Simulation summary

crystal; symmetry; case; method; remark; result
an isolated pair of neutral Al and Ir atoms; -; lowest electronic state found, head-on collision, by centre-of-mass energy; scalar-relativistic CCSD(T); "not checked against measurements; lacks spin-orbit coupling, which matters here"; "distance of closest approach (at 1 eV) 1.711 Å; distance of closest approach (at 3 eV) 1.643 Å; distance of closest approach (at 10 eV) 1.486 Å; distance of closest approach (at 30 eV) 1.281 Å; distance of closest approach (at 100 eV) 1.028 Å"
adsorbed CH3C(O)CC(CH3)O on Al-terminated RuAl(100); -; -; rev-vdW-DF2; -; "shortest bond from adsorbate O to surface Al 1.87 Å; shortest bond from adsorbate C to surface Al 1.99 Å; longest C-C bond length within the adsorbate 1.51 Å; C-O bond length within the adsorbate 1.31 Å"
Si(100)-(2×1), with one NH2 and one H on each dimer, and every NH2 on the same side of the row; -; band of the bend of SiH bonded to three Si (4 modes per cell) at the reacting site before the step N-H* + MoO2Cl2 → N-MoO2Cl* + HCl, 1.2 nm² cell; rev-vdW-DF2; not checked against measurements; infrared intensity (per cell, field normal to the surface) 1.1 km/mol
CdS; P63mc; Li on Cd's site at the I2 stacking fault on (0001), charge -1; HSE06 on r²SCAN geometries; not checked against measurements; "segregation energy (on the site nearest the fault plane, negative if bound, from the side of the polar fault on which the guest's energy is lower) 0.036 eV; segregation energy (on the lowest site near the fault, negative if bound, from the side of the polar fault on which the guest's energy is lower) 0.008 eV"
Ge-O bond breaking by HF(aq) in a cluster model of germanium (Ge(GeH3)3-OH); -; with 3 extra water molecules treated explicitly, 1 mol L⁻¹ etchant, direct pathway involving no adduct; ωB97M-V/SMD//B3LYP-D4; this method missed its lab check; "gas-phase electronic part of the Gibbs energy barrier at 25 °C 43.0 kJ/mol; continuum solvation part of the Gibbs energy barrier at 25 °C -27.2 kJ/mol; zero-point part of the Gibbs energy barrier at 25 °C 1.6 kJ/mol; thermal enthalpy part of the Gibbs energy barrier at 25 °C -2.9 kJ/mol; entropic (-TΔS) part of the Gibbs energy barrier at 25 °C 59.9 kJ/mol"
monoclinic HfO2; P21/c; Re on Hf's site, net spin 2 μB at charge -1 and 3 μB at charge -2; HSE06; "one charge is never the lowest (negative U); the spin is unsure"; "transition level above valence band (-1/-2) 5.21 eV; transition level below conduction band (-1/-2) 0.51 eV"
a-Al2O3 on a-In3GaZn2O8; -; "O vacancy with added 2 H (charge +2; 6.0 Å into the amorphous In3GaZn2O8 from the interface; nearest its centre are In at 1.7 Å, O at 1.7 Å and In at 1.9 Å) in a stack"; PBEsol on HSE06 geometries; "atoms' shifts narrowly missed their lab check; one small model of the interface; includes a wider rearrangement of the stack; the passivant doesn't stay bonded at the defect"; "initial-state O 1s binding-energy shift caused by the defect (one atom 3.1 Å from the defect's centre, the lower in value of 2 sorts there) 0.61 eV; initial-state O 1s binding-energy shift caused by the defect (one atom 3.1 Å from the defect's centre, the higher in value of 2 sorts there) 0.73 eV; initial-state In 3d binding-energy shift caused by the defect (one atom 3.3 Å from the defect's centre) 1.20 eV; initial-state O 1s binding-energy shift caused by the defect (one atom 3.7 Å from the defect's centre) 0.38 eV; initial-state O 1s binding-energy shift caused by the defect (one atom 3.8 Å from the defect's centre) 1.40 eV; initial-state O 1s binding-energy shift caused by the defect (one atom 4.2 Å from the defect's centre) 0.42 eV"
monoclinic (P21/c) HfO2 with La on 12.5% of the cation sites and W on 6.25% of the cation sites; -; stress-free, one quasi-random Hf26La4W2O64 cell; r2SCAN; "not checked against measurements; the monoclinic phase is strongly distorted"; energy relative to the polar Pca21 phase -49.3 meV per formula unit
Al-terminated NiAl(100) with one Ni atom 4.3 Å below the surface replaced by Cl; -; -; BEEF-vdW on rescaled rev-vdW-DF2 geometries; "the same calculation in rev-vdW-DF2 missed its lab check on pure metals; the clean slab may be magnetic"; substitution energy (Cl taken from gaseous HCl minus ½ H2, Ni returned to ferromagnetic solid Ni) 4.28 eV
adsorbed SiClF on Si-terminated CoSi2(111); -; -; rev-vdW-DF2; -; "shortest bond from adsorbate Si to surface Co 2.20 Å; shortest bond from adsorbate Si to surface Si 2.38 Å; F-Si bond length within the adsorbate 1.61 Å; Si-Cl bond length within the adsorbate 2.07 Å"
pristine (010) facet of Pnma NiSi (smallest lattice constant b); -; "C atom (bonded to 3 H and Pt; C-Pt 2.11 Å) of intact adsorbed Pt(MeCp)Me3, surface coverage 0.89 nm⁻²"; RPBE ΔSCF on r²SCAN+rVV10 geometries; "its lab check passed, but had no case like this; the thin slab distorts; the surface is metastable, as it has a lower form; partly dissociated, with a bond stretched by over 18%; at best metastable, as a reacted form is lower; a charge-transfer final state, so the main line may lie higher"; core-level C 1s binding energy (from the Fermi level, calibrated to one measured line) 283.24 eV
cyclic CCHCHCHCHCH adsorbed on the Mo(111) surface; -; -; rev-vdW-DF2; this method missed its lab check; formation energy (against CH4(g) and H2(g)) 5.03 eV